First-principles data

Crystal; Case; Functional; Remark; d_avg of the bonds involved in the stretching mode [Å]
α-cristobalite SiO2(101) with 4.9 single silanols per nm²; "band of the Si-O stretch of OH bonded to Si (mixed with the motion of the slab's own bonds; bend of OH bonded to Si; 7 modes per cell) at the reacting site after the step Sn-O-H* + HfCl4 → Sn-O-HfCl3* + HCl (earlier: SnCl4 binds at O-H and loses Cl as HCl, then H2O replaces the grafted group's Cl with OH, releasing HCl (three times)), 1.6 nm² cell"; GGA-PBEsol; the product may have lower forms; 1.628